DFT results

At the GGA-PBE level, Cs2O6BrCl (Cm) shows a hole mass (harmonic mean over directions) of 2.748 m_e.
At the AM05 level, tetragonal ZrHfGe2O8 (I-4, no. 82) (remark: doubtful: it includes the strain energy of another functional's geometry) shows an energy of formation of -2.60 eV per atom.